Computed values

ZnTe (F-43m), Cl on Te's site next to Cl on Te's site / hybrid DFT (HSE06) (remark: the host may rearrange around Cl_Te–Cl_Te(0)) / (+2/0) thermodynamic transition level above the valence band edge: 1.27 eV / (+2/0) thermodynamic transition level below the conduction band edge: 0.97 eV
monoclinic Ca₂Ta₂O₇ (C2/m), Oᵢ / r2SCAN with HSE06 band edges / (-1/-2) thermodynamic transition level above the valence band edge: 3.32 eV / (-1/-2) thermodynamic transition level below the conduction band edge: 2.93 eV
SrSc2(SeO3)4 (P-1), N on O's site, site 2i at 0.28 0.02 0.68 / hybrid DFT (HSE06) / (+3/+2) thermodynamic transition level above the valence band edge: 1.31 eV / (+3/+2) thermodynamic transition level below the conduction band edge: 4.31 eV / (0/-1) thermodynamic transition level above the valence band edge: 1.88 eV / (0/-1) thermodynamic transition level below the conduction band edge: 3.75 eV
BaTa2O6 (P-31m), O vacancy / r2SCAN with HSE06 band edges / (-1/-2) thermodynamic transition level above the valence band edge: 5.40 eV / (-1/-2) thermodynamic transition level below the conduction band edge: 0.53 eV
tetragonal Ag₂GaAlS₄ (I-4), F_S / hybrid DFT (HSE06) / (+1/-1) thermodynamic transition level above the valence band edge: 1.90 eV / (+1/-1) thermodynamic transition level below the conduction band edge: 0.81 eV
cubic Ba₂GaNbO₆ (Fm-3m), K_Ba / r2SCAN with HSE06 band edges / (0/-1) thermodynamic transition level above the valence band edge: 0.51 eV / (0/-1) thermodynamic transition level below the conduction band edge: 4.30 eV
rhombohedral Y₆TeO₁₂ (R-3), Te_Y / r2SCAN with HSE06 band edges (remark: further charges may be stable) / (+3/+2) thermodynamic transition level above the valence band edge: 1.46 eV / (+3/+2) thermodynamic transition level below the conduction band edge: 3.29 eV / (+2/+1) thermodynamic transition level above the valence band edge: 1.49 eV / (+2/+1) thermodynamic transition level below the conduction band edge: 3.25 eV
orthorhombic Nb₂O₂(SO₄)₃ (Pna2₁), Mo_Nb, 4a (0.06, 0.12, 0) / r2SCAN with HSE06 band edges (remark: Its formation energy is below zero at every Fermi level, so either the crystal takes up this defect in bulk, or a competing phase that would limit it isn't listed) / (+1/0) thermodynamic transition level above the valence band edge: 2.23 eV / (+1/0) thermodynamic transition level below the conduction band edge: 2.51 eV / (0/-1) thermodynamic transition level above the valence band edge: 4.43 eV / (0/-1) thermodynamic transition level below the conduction band edge: 0.32 eV